1. Sr6SnSiO2 (space group P4/mmm), superlattice, 1/1 stacking: N12 theoretical energy band gap 0.0 eV